DFT results

Compound	Symmetry	Case	Theory	Remark	Result
monoclinic hafnium(IV) oxide	P21/c, no. 14	Ti-for-Hf substitution complexed with a Mg-for-Hf substitution (Ti_Hf–Mg_Hf), charge -1, spin 1/2, about C1 symmetry, nucleus: O with 2 Hf at 2.01 to 2.02 Å and 1 Mg at 2.09 Å, 2.7 Å from the atom with the most spin	r2SCAN on HSE06 geometries	this charge is never the stable one; in a test radical the isotropic part was over 25% off the all-electron value	Fermi contact hyperfine coupling a_iso of ¹⁷O -12.3 MHz; anisotropic ¹⁷O hyperfine coupling constant b (A∥ = a + 2b) -11.9 MHz
alpha-aluminum(III) oxide	-	Ir-for-Al substitution (Ir_Al), charge +3, spin 3/2, about C3 symmetry, nucleus: O with 4 Al at 1.78 to 1.99 Å, 3.79 Å from the atom with the most spin, mean of 3 alike	PBEsol on HSE06 geometries	-	Fermi contact hyperfine coupling a_iso of ¹⁷O -1.00 MHz; anisotropic ¹⁷O hyperfine coupling constant b (A∥ = a + 2b) -0.86 MHz; ¹⁷O quadrupolar coupling constant CQ 2.06 MHz; Voronoi atomic spin population ρ 0.013 electrons
baddeleyite (zirconium(IV) oxide)	-	Nb-for-Zr substitution complexed with a Ge-for-Zr substitution (Nb_Zr–Ge_Zr), charge 0, spin 1/2, about C1 symmetry, nucleus: O with 1 Ge at 1.84 Å and 2 Zr at 2.07 to 2.17 Å, 1.84 Å from the atom with the most spin	r2SCAN on HSE06 geometries	this charge is never the stable one; in a test radical the isotropic part was over 25% off the all-electron value	Fermi contact hyperfine coupling a_iso of ¹⁷O -52.3 MHz; anisotropic ¹⁷O hyperfine coupling constant b (A∥ = a + 2b) -13.7 MHz